Formula  Space group  Case  Method  Remark  Length of the most stretched Pt–Pt bond at 4.7% shear strain [Å]  Length of the most stretched Pt–Pt bond at 5.2% shear strain [Å]  Length of the most stretched Pt–Pt bond at 7% shear strain [Å]  Length of the most stretched Pt–Pt bond at 10.5% shear strain [Å]
cubic platinum  No. 225  pure shear stress on the (001) plane in the [100] direction  r2SCAN  a lower, probably false magnetic state was set aside  2.877  2.890  2.935  3.043